DFT results

GGA-PBEsol run on TaNb2MoC4 (space group P-1), P-1 order finished: Debye temperature from elastic constants = 691.2 K
r²SCAN run on TiLaO₃ (space group Imma, #74) finished: Debye temperature from elastic constants = 434.2 K
r²SCAN run on VCuIn2 (space group P4/mmm) finished: Debye temperature from elastic constants = 338.4 K
GGA-PBEsol run on Ga₂CdS₂Se₂ (space group P1, #1), on the lattice of MnGa2S2Se2 finished: Debye temperature from elastic constants = 253.7 K
GGA-PBEsol run on V₂CdO₄ (space group Cmcm, #63) (remark: not the ground state) finished: Debye temperature from elastic constants = 561.5 K
GGA-PBEsol run on Ir₂FeMg (space group Fm3̄m, #225) finished: Debye temperature from elastic constants = 372.2 K
r²SCAN run on AuCuCs₂Cl₆ (space group I4/mmm, #139) finished: Debye temperature from elastic constants = 160.1 K
GGA-PBEsol run on Rh5NiAl6 (space group Cmmm) finished: Debye temperature from elastic constants = 453.0 K